First-principles data

harmonic transition-state theory on r²SCAN+rVV10//rev-vdW-DF2 run on elementary step Al(N(CH3)2)3* + Ti(CH3)Cl3* → Al(N(CH3)2)3Cl* + Ti(CH3)Cl2* over Al3Ti(110) with Al termination (remark: the same calculation in rev-vdW-DF2 missed its lab check on barriers) finished: log10 of the forward rate coefficient in s⁻¹ per surface site at 200 °C, for unit coverages of the reactants = -2.1, log10 of the forward rate coefficient in s⁻¹ per surface site at 300 °C, for unit coverages of the reactants = 0.6, log10 of the forward rate coefficient in s⁻¹ per surface site at 400 °C, for unit coverages of the reactants = 2.6
harmonic transition-state theory on r²SCAN+rVV10//rev-vdW-DF2 run on CH3CH2OH* → CH3CHOH* + H* on Ir(111) with 2.5 nm⁻² of preadsorbed N,N'-dimethylacetamidinate, 1.61 nm² cell, Me-amd: N,N'-dimethylacetamidinate (remark: the same calculation in rev-vdW-DF2 missed its lab check on clean surfaces' barriers) finished: log10 k_fwd (s⁻¹) at 200 °C = 5.8, log10 k_fwd (s⁻¹) at 300 °C = 7.0, log10 k_fwd (s⁻¹) at 400 °C = 7.8, log10 of the site-normalized backward rate constant in s⁻¹ at unit coverages, 300 °C = 5.5
harmonic transition-state theory on RPBE//rev-vdW-DF2 run on reaction chd* → cyclo[CH2CHCHCHCHCH]* + H* on Ru(0001) precovered with 1.3 cod per nm², 1.59 nm² cell, chd: 1,3-cyclohexadiene, cod: 1,5-cyclooctadiene (remark: an adsorbed state may be short-lived; may be too fast, as any rise to the separated fragments isn't counted) finished: log10 k_fwd (s⁻¹) at 200 °C = 12.8, log10 k_fwd (s⁻¹) at 300 °C = 12.9, log10 k_fwd (s⁻¹) at 400 °C = 12.9
harmonic transition-state theory on r²SCAN+rVV10//rev-vdW-DF2 run on reaction Pt(CH3)2(CO)2* → Pt(CH2)(CH3)(CO)2* + H* on Si-terminated PtSi(011) (axes b < a < c) precovered with 2.5 H per nm², periodic surface cell of 1.58 square nanometres (remark: the same calculation in rev-vdW-DF2 missed its lab check on clean surfaces' barriers; it may split as it lands; may be too fast, as any rise to the separated fragments isn't counted) finished: log10 k_fwd (s⁻¹) at 200 °C = 0.0, log10 k_fwd (s⁻¹) at 300 °C = 2.2, log10 k_fwd (s⁻¹) at 400 °C = 3.8
harmonic transition-state theory on rev-vdW-DF2 run on reaction Ru(Me-amd)2(CO)2* → Ru(CH3NC(CH3)NCH2)(Me-amd)(CO)2* + H* on Al-terminated RuAl(100) precovered with 4.3 C2H5 per nm², 1.61 nm² cell, Me-amd: N,N'-dimethylacetamidinate (remark: this method missed its lab check on clean surfaces' barriers; may be too fast, as any rise to the separated fragments isn't counted) finished: log10 k_fwd (s⁻¹) at 200 °C = -4.7, log10 k_fwd (s⁻¹) at 300 °C = -2.3, log10 k_fwd (s⁻¹) at 400 °C = -0.5, log10 γ (reaction probability per gas-phase collision with the surface, no blocking by the layer, 300 °C) = -14.8
harmonic transition-state theory on RPBE//rev-vdW-DF2 run on CH3C(CH)NCHCH(ads) → CH3CCH(ads) + CHCHN(ads) on NiSi(010) (Ni–Si termination, axis order b < a < c) finished: log10 k_fwd (s⁻¹) at 200 °C = -0.8, log10 k_fwd (s⁻¹) at 300 °C = 1.5, log10 k_fwd (s⁻¹) at 400 °C = 3.1, log10 of the site-normalized backward rate constant in s⁻¹ at unit coverages, 300 °C = 0.8
harmonic transition-state theory on r²SCAN+rVV10//rev-vdW-DF2 run on the reaction Rh(hfac)(CO)2* → Rh(hfac)(CO)* + CO* on Rh(211) precovered with 5.6 CH3 per nm², 1.78 nm² cell, hfac: hexafluoroacetylacetonate (remark: the same calculation in rev-vdW-DF2 missed its lab check on clean surfaces' barriers; the slab's lower magnetic state isn't used; may be too fast, as any rise to the separated fragments isn't counted) finished: log10 k_fwd (s⁻¹) at 200 °C = 7.9, log10 k_fwd (s⁻¹) at 300 °C = 8.5, log10 k_fwd (s⁻¹) at 400 °C = 9.0, log10 γ (reaction probability per gas-phase collision with the surface, no blocking by the layer, 300 °C) = 0.0
harmonic transition-state theory on r²SCAN+rVV10//rev-vdW-DF2 run on reaction SiCl4* → SiCl3* + Cl* on Si-terminated MnP-type RhSi(011) (axes b < a < c) precovered with 3.8 PF3 per nm², periodic surface cell of 1.58 square nanometres (remark: the same calculation in rev-vdW-DF2 missed its lab check on clean surfaces' barriers; may be too fast, as any rise to the separated fragments isn't counted) finished: log10 k_fwd (s⁻¹) at 200 °C = -2.8, log10 k_fwd (s⁻¹) at 300 °C = -0.2, log10 k_fwd (s⁻¹) at 400 °C = 1.6, log10 γ (reaction probability per gas-phase collision with the surface, no blocking by the layer, 300 °C) = -12.0
harmonic transition-state theory on r²SCAN+rVV10//rev-vdW-DF2 run on SiF4* → SiF3* + F* on Si-terminated HfSi(210) (b < c < a) (remark: the same calculation in rev-vdW-DF2 missed its lab check on barriers; DFT didn't follow the whole path) finished: log10 k_fwd (s⁻¹) at 200 °C = 10.4, log10 k_fwd (s⁻¹) at 300 °C = 10.7, log10 k_fwd (s⁻¹) at 400 °C = 10.9, log10 of the site-normalized backward rate constant in s⁻¹ at unit coverages, 300 °C = 3.5, log10 of the reactive uptake coefficient per gas-surface collision at T = 300 °C = -0.6
harmonic transition-state theory on r²SCAN+rVV10//rev-vdW-DF2 run on dissociation of adsorbed CH3CH(CH3)OH into adsorbed CH3C(CH3)OH and H on Mo(110) with 2.3 preadsorbed Cp ligands per nm², periodic surface cell of 1.75 square nanometres (remark: the same calculation in rev-vdW-DF2 missed its lab check on clean surfaces' barriers; may be too fast, as any rise to the separated fragments isn't counted) finished: log10 k_fwd (s⁻¹) at 200 °C = 3.3, log10 k_fwd (s⁻¹) at 300 °C = 4.9, log10 k_fwd (s⁻¹) at 400 °C = 6.0
harmonic transition-state theory on optB88-vdW//rev-vdW-DF2 run on the reaction Ni(NO)* → Ni* + NO* on Al-terminated NiAl(100) (remark: the same calculation in rev-vdW-DF2 missed its lab check on barriers) finished: log10 k_fwd (s⁻¹) at 200 °C = 4.1, log10 k_fwd (s⁻¹) at 300 °C = 5.6, log10 k_fwd (s⁻¹) at 400 °C = 6.7, log10 of the site-normalized backward rate constant in s⁻¹ at unit coverages, 300 °C = -6.9
harmonic transition-state theory on optB88-vdW//rev-vdW-DF2 run on SiBrN(CH3)2(a) → N(CH3)2(a) + SiBr(a) at the Si-terminated Mo5Si3(110) surface (remark: the same calculation in rev-vdW-DF2 missed its lab check on barriers) finished: log10 k_fwd (s⁻¹) at 200 °C = 2.0, log10 k_fwd (s⁻¹) at 300 °C = 3.7, log10 k_fwd (s⁻¹) at 400 °C = 4.9, log10 of the site-normalized backward rate constant in s⁻¹ at unit coverages, 300 °C = 1.9
harmonic transition-state theory on optB88-vdW//rev-vdW-DF2 run on the reaction AlH(CH3)2I* → AlH(CH3)2* + I* on Al/Cu-terminated θ-CuAl2(101) (remark: the same calculation in rev-vdW-DF2 missed its lab check on barriers; a bond is so stretched that an adsorbate may be little more than its pieces; the barrier may be far too high, as the path may not begin at the reactant's lowest pose) finished: log10 k_fwd (s⁻¹) at 200 °C = 9.1, log10 k_fwd (s⁻¹) at 300 °C = 9.7, log10 k_fwd (s⁻¹) at 400 °C = 10.2
harmonic transition-state theory on rev-vdW-DF2 run on reaction TaCp(CO)2* → Ta(CO)2* + (Cp)* on N-terminated ε-TaN(10-11) (remark: this method missed its lab check on barriers; a pose with a barely broken bond is lower; a much lower path may exist) finished: log10 k_fwd (s⁻¹) at 200 °C = 2.1, log10 k_fwd (s⁻¹) at 300 °C = 4.1, log10 k_fwd (s⁻¹) at 400 °C = 5.4
harmonic transition-state theory on r²SCAN+rVV10//rev-vdW-DF2 run on SiH2Cl2* → SiH2Cl* + Cl* on the Si-terminated CoSi2(111) surface with 1.8 PF3/nm² preadsorbed, periodic surface cell of 1.12 square nanometres (remark: the same calculation in rev-vdW-DF2 missed its lab check on clean surfaces' barriers) finished: log10 k_fwd (s⁻¹) at 200 °C = 4.0, log10 k_fwd (s⁻¹) at 300 °C = 5.4, log10 k_fwd (s⁻¹) at 400 °C = 6.3, log10 of the site-normalized backward rate constant in s⁻¹ at unit coverages, 300 °C = -0.6, log10 γ (reaction probability per gas-phase collision with the surface, no blocking by the layer, 300 °C) = -6.9
harmonic transition-state theory on optB88-vdW//rev-vdW-DF2 run on reaction Al(hfac)* → Al* + hfac* on Al/Cu-terminated η2-CuAl(001) (axes b < c < a), hfac: hexafluoroacetylacetonate (remark: the same calculation in rev-vdW-DF2 missed its lab check on barriers; the barrier may be too low, as DFT didn't follow the whole path) finished: log10 k_fwd (s⁻¹) at 200 °C = -1.9, log10 k_fwd (s⁻¹) at 300 °C = 0.8, log10 k_fwd (s⁻¹) at 400 °C = 2.6, log10 of the site-normalized backward rate constant in s⁻¹ at unit coverages, 300 °C = 3.4